DFT results

We ran HSE06 hybrid DFT on C₃₆H₁₆N₄O₂ (No. 2) and found that its theoretical smallest valence-to-conduction band separation at the same k-point is 1.16 eV and its theoretical band gap with SOC is 1.16 eV.